First-principles data

gaseous P(SiMe3)Cl2 by PBE0-D3(BJ) => permanent dipole moment 2.87 D, E_HOMO -6.76 eV, calculated E_gap (HOMO-LUMO) 5.60 eV, zero-point correction 303.0 kJ/mol, entropy at 298 K and standard pressure 447 J/(mol K), calculated harmonic wavenumber of the strongest IR absorption band 864 cm-1
OH-terminated amorphous SiO₂ (4.1 OH nm⁻²), reaction O-H* + MoCl5 → O-MoCl4* + HCl at a full inhibitor layer of butanoic acid (bound by nPrCOOH + OH* → C4H7O2* + H2O; 3.4 per nm²), 1.45 nm² of surface per supercell by optB88-vdW//r2SCAN+rVV10 (remark: not checked against measurements; an unconfirmed saddle; one patch of a glass that a learned potential made; the slab has a lower form) => E_TS − E(separated reactants) 1.34 eV, energy barrier with respect to the adsorbed state 2.77 eV, ΔE_TS, inhibited minus uninhibited surface, each at its best site 1.96 eV
wurtzite AlN in P63mc, interstitial H next to interstitial N, charge +1, spin 1/2, about C1 symmetry, nucleus: Al with 4 N at 1.83 to 1.90 Å, 2.66 Å from the atom with the most spin by PBEsol on HSE06 geometries => ²⁷Al C_Q 12.5 MHz, site spin magnetisation (Voronoi-cell integration) 0.020 electrons
ordered Hf₀.₅Zr₀.₅O₂ in Pc, monoclinic, interstitial hydrogen atom (Hᵢ), polar orthorhombic phase, Hf and Zr in alternate (001) planes, charge 0, spin 1/2, about C1 symmetry, nucleus: O with 2 Hf at 2.12 to 2.27 Å and 2 Zr at 2.14 to 2.22 Å, 2.22 Å from the atom with the most spin by HSE06 (remark: this charge is never the stable one; the sign means little, as η is near 1) => ¹⁷O NQCC -1.15 MHz, quadrupolar asymmetry parameter η_Q 1
interstitial N₂ molecule in a-InZnO with In:Zn = 5:1, at a site beside a void where it rests at charge 0 as an N2 molecule, with N bonded to In at 2.63 Å, and N bonded to In at 2.62 Å, Fermi level at the conduction band minimum, against N2 gas by r²SCAN (remark: a learned potential made the glass; not checked against measurements; without dispersion; one site in one model) => formation energy of the defect in the 0 charge state 1.48 eV
monoclinic hafnium oxide in P2₁/c, monoclinic, hafnium-site rhenium (ReHf), net spin moment: 2 μB for charge -1, 3 μB for charge -2 by DD-r2SCAN (remark: a lower electronic state was found; one charge is never the lowest (negative U); the spin is unsure; one vibration describes it poorly; the host also self-traps holes; such values missed their lab check) => PL band width W(0 K) for hole capture by the -2 state 0.42 eV
pair of neutral H and Si atoms in vacuum, projectile: H, target: Si at rest, energy: lab frame, scattering: classical, potential: repulsive part, state: lowest found by scalar-relativistic r2SCAN (remark: not checked against measurements) => −(1/N)(dE/dx)_n at E = 104 eV 4.83 eV Å², −(1/N)(dE/dx)_n at E = 311 eV 5.12 eV Å², −(1/N)(dE/dx)_n at E = 1036 eV 4.73 eV Å²
reaction Mo(acac)* → Mo(CH3C(O)CC(CH3)O)* + H* on Mo(110), acac: acetylacetonate by r2SCAN+rVV10//rev-vdW-DF2 (remark: the same calculation in rev-vdW-DF2 missed its lab check) => intrinsic activation energy of the surface step, from the adsorbed reactant 0.60 eV